Calculated properties

When a 5-atom W cluster on hydroxylated α-Al2O3(0001), with 15.3 bridging OH per nm² (minimum-energy piled-up or vertical arrangement) is calculated with r²SCAN+rVV10, the smallest W-W separation within the cluster is 2.31 Å, the closest contact with a surface O atom is 2.21 Å, the cluster charge by Bader (QTAIM) partitioning is 0.20 e, the net Hirshfeld spin moment of the cluster is 0.1 μ_B and the adhesion energy relative to the free cluster frozen in its supported geometry (positive = bound) is 3.66 eV.
When a 6-atom W cluster on bare TiN(100) (lowest heaped or upright form) is calculated with r²SCAN+rVV10 (remark: the program warned about an electronic state), the smallest W-W separation within the cluster is 2.31 Å, the closest contact with a surface N atom is 2.02 Å, the cluster charge by Bader (QTAIM) partitioning is 0.24 e, the net Hirshfeld spin moment of the cluster is 0.3 μ_B and the adhesion energy relative to the free cluster frozen in its supported geometry (positive = bound) is 12.50 eV.
We ran r²SCAN+rVV10 on a 5-atom W cluster on bare WC(0001), ending in W (energetically best arrangement flat on the substrate) and found that its smallest W-W separation within the cluster is 2.51 Å, its closest contact with a surface W atom is 2.51 Å, its cluster charge by Bader (QTAIM) partitioning is -0.79 e, its net Hirshfeld spin moment of the cluster is 0.7 μ_B and its adhesion energy relative to the free cluster frozen in its supported geometry (positive = bound) is 19.88 eV.
When W_4 on clean β-Si3N4(0001) (energetically best arrangement flat on the substrate) is calculated with r²SCAN+rVV10 (remark: the surface is metastable, as it has a lower form; the flat form isn't level), the smallest W-W separation within the cluster is 2.36 Å, the closest contact with a surface N atom is 1.93 Å, the cluster charge by Bader (QTAIM) partitioning is 2.99 e, the net Hirshfeld spin moment of the cluster is 0.2 μ_B and the adhesion energy relative to the free cluster frozen in its supported geometry (positive = bound) is 16.87 eV.